First-principles data

Task: estimate the r²SCAN+rVV10 result for C26H34Ag2N10O6 [P-1].
Answer: elastic constant (C24) 1.2 GPa, elastic constant (C25) -0.3 GPa, elastic constant (C26) 6.9 GPa, elastic constant (C34) -1.3 GPa, elastic constant (C35) 0.0 GPa and elastic constant (C36) 0.2 GPa

Task: estimate the r²SCAN+rVV10 result for C₄H₄ClCuN₂S [P1̄].
Answer: elastic constant (C24) -3.2 GPa, elastic constant (C25) -4.1 GPa, elastic constant (C26) 0.3 GPa, elastic constant (C34) 6.6 GPa, elastic constant (C35) -6.4 GPa and elastic constant (C36) 0.4 GPa

Q: What does r2SCAN give for CaMn₂Bi₂ [P2₁/m]?
A: The elastic constant (C46) is -11.8 GPa.

Q: What does r²SCAN+rVV10 give for C₂₀H₂₄N₂ [P1̄]?
A: The elastic constant (C44) is 7.2 GPa, the elastic constant (C55) is 3.9 GPa, the elastic constant (C66) is 2.8 GPa, the elastic constant (C14) is -1.8 GPa, the elastic constant (C15) is 0.1 GPa and the elastic constant (C16) is 0.7 GPa.

Q: What does r²SCAN+rVV10 give for HfTe5 [Cm]?
A: The elastic constant (C46) is 0.6 GPa.

Q: What does r²SCAN+rVV10 give for C5H7CdCl2N3O3 [P-1]?
A: The elastic constant (C24) is 4.1 GPa, the elastic constant (C25) is -0.4 GPa, the elastic constant (C26) is 10.8 GPa, the elastic constant (C34) is -1.3 GPa, the elastic constant (C35) is -6.3 GPa and the elastic constant (C36) is 3.3 GPa.

Task: estimate the r²SCAN+rVV10 result for C₁₂H₁₂CoO₆ [P2₁/c].
Answer: elastic constant (C44) 15.4 GPa, elastic constant (C55) 24.0 GPa, elastic constant (C66) 20.9 GPa, elastic constant (C15) -46.6 GPa, elastic constant (C25) -14.2 GPa and elastic constant (C35) -12.4 GPa

Q: What does r2SCAN give for MgAgAs-type HoAuSn?
A: The elastic constant (C11) is 148 GPa, the elastic constant (C12) is 64.9 GPa and the elastic constant (C44) is 53.0 GPa.

Q: What does r²SCAN+rVV10 give for manganese thiophosphate [C2/m]?
A: The elastic constant (C44) is 7.7 GPa, the elastic constant (C55) is 8.0 GPa, the elastic constant (C66) is 38.1 GPa, the elastic constant (C15) is 1.0 GPa, the elastic constant (C25) is -1.2 GPa and the elastic constant (C35) is -0.3 GPa.

Task: estimate the r2SCAN result for V6AuSi [Pm-3].
Answer: elastic constant (C11) 367 GPa, elastic constant (C12) 124 GPa and elastic constant (C44) 91.3 GPa

Q: What does r2SCAN give for Y₂Sc₅ [C2/m]?
A: The elastic constant (C44) is 39.6 GPa, the elastic constant (C55) is 23.9 GPa, the elastic constant (C66) is 39.3 GPa, the elastic constant (C15) is -12.5 GPa, the elastic constant (C25) is -1.4 GPa and the elastic constant (C35) is 14.9 GPa.

Task: estimate the r2SCAN result for LaNiRuGa₂ [I4̄m2].
Answer: elastic constant (C11) 159 GPa, elastic constant (C12) 101 GPa, elastic constant (C13) 73.7 GPa, elastic constant (C33) 135 GPa, elastic constant (C44) 46.3 GPa and elastic constant (C66) 66.7 GPa